monoclinic C₈H₇BrO₃ (P2₁/c, no. 14) was studied in r2SCAN+rVV10, where its NN H–O separation equals 0.99 Å, its NN C–H separation equals 1.08 Å, its NN C–O separation equals 1.23 Å, its closest C–C contact distance equals 1.38 Å and its NN C–Br separation equals 1.89 Å.
Within r2SCAN+U, orthorhombic O4 Pu1 Ra1 (Pbcm, no. 57) is found to have a NN Pu–O separation of 1.86 Å and a NN Ra–O separation of 2.79 Å.
Within r2SCAN+rVV10, triclinic As1 Cu1 Fr2 S4 (P1̄, no. 2) is found to have a NN As–S separation of 2.16 Å, a NN Cu–S separation of 2.23 Å and a NN Fr–S separation of 3.48 Å.
orthorhombic B2 Cr2 Rh1 (Immm, no. 71) was studied in DFT-r2SCAN, where its closest B–B contact distance equals 1.67 Å, its NN Rh–B separation equals 2.14 Å and its NN Cr–B separation equals 2.21 Å.
rhombohedral Au1 In1 Pd2 Sc4 (R3̄m, no. 166) was studied in DFT-r2SCAN, where its NN Sc–Au separation equals 2.82 Å, its NN Sc–Pd separation equals 2.83 Å and its NN Sc–In separation equals 2.97 Å.
tetragonal F6 Ga1 Li1 Zn1 (P4₂nm, no. 102) was studied in DFT-r2SCAN, where its NN Ga–F separation equals 1.90 Å, its NN Li–F separation equals 2.01 Å and its NN Zn–F separation equals 2.01 Å.
Within r2SCAN+rVV10, monoclinic Po1 Se3 Sn4 (Pm, no. 6) is found to have a NN Sn–Se separation of 2.74 Å and a NN Sn–Po separation of 3.00 Å.
hexagonal Cu1 Ga1 Y1 (P6₃/mmc, no. 194) was studied in DFT-r2SCAN, where its NN Cu–Ga separation equals 2.49 Å and its NN Y–Cu separation equals 3.06 Å.
monoclinic Ir1 Pd2 Y8 (C2/m, no. 12) was studied in DFT-r2SCAN, where its NN Y–Pd separation equals 2.78 Å and its NN Y–Ir separation equals 2.92 Å.
triclinic C₂H₈ClN₅O (P1̄, no. 2) was studied in r2SCAN+rVV10, where its NN H–O separation equals 0.98 Å, its NN H–N separation equals 1.02 Å, its NN C–H separation equals 1.08 Å, its NN C–N separation equals 1.30 Å and its NN H–Cl separation equals 2.09 Å.
Within DFT-r2SCAN, cubic Ce1 Rh2 (Fd3̄m, no. 227) is found to have a closest Rh–Rh contact distance of 2.67 Å and a NN Ce–Rh separation of 3.13 Å.
Within DFT-r2SCAN, MgAgGa (Pmma) is found to have a NN Ag–Ga separation of 2.58 Å and a NN Mg–Ag separation of 2.97 Å.